Calculations on Ta4GaTeSe3S4 (space group #160) with DFT (r2SCAN) yield an energy of formation of -0.99 eV per atom.
Calculations on TiCo4Ge6 (space group #121) with hybrid DFT (HSE06) (remark: doubtful: it includes the strain energy of another functional's geometry) yield an energy of formation of -0.04 eV per atom.
Calculations on Sr2GaTe4 (space group #11) with DFT (r2SCAN) yield an energy of formation of -1.24 eV per atom.
With DFT (PBEsol), we obtain for Pt5NiCu6 (space group #71) an energy of formation of -0.09 eV per atom.
Calculations on Au5Ag2 (space group #15) with rev-vdW-DF2 (remark: doubtful: it includes the strain energy of another functional's geometry) yield an energy of formation of -0.04 eV per atom.
Calculations on CaPtGe (space group #198) with hybrid DFT (HSE06) yield an energy of formation of -0.93 eV per atom.
Calculations on Sr2Sb2Te (space group #139) with PBEsol+D3(BJ) (remark: doubtful: it includes the strain energy of another functional's geometry) yield an energy of formation of -1.04 eV per atom.
Calculations on Tl2VCl3F3 (space group #42) with DFT (PBEsol) yield an energy of formation of -1.77 eV per atom.
Calculations on DyTi2Ga4 (space group #139) with BEEF-vdW (remark: doubtful: it includes the strain energy of another functional's geometry) yield an energy of formation of -0.47 eV per atom.
Calculations on Hf4ZrRh (space group P4/mmm) with DFT (PBEsol) yield an energy of formation of -0.29 eV per atom.
With DFT (PBEsol), we obtain for CaMnOS (space group #36) (remark: not the ground state) an energy of formation of -1.75 eV per atom.
With PET-OMat-S (machine-learned potential), we obtain for Ag2HgSeI2 (space group #36) an energy of formation of -0.32 eV per atom.
Calculations on Be2SnSiSb4 (space group I-4) with PET-MAD-S 1.6 (machine-learned potential) yield an energy of formation of 0.01 eV per atom.
Calculations on InSn3Se4 (space group P4/mmm) with DFT (PBEsol) yield an energy of formation of -0.44 eV per atom.
With DFT (LDA), we obtain for Ir3CuZn4 (space group #139) (remark: doubtful: it includes the strain energy of another functional's geometry) an energy of formation of -0.15 eV per atom.
With vdW-DF-C09, we obtain for Sn2InSbTe5 (space group #36) (remark: doubtful: it includes the strain energy of another functional's geometry) an energy of formation of -0.22 eV per atom.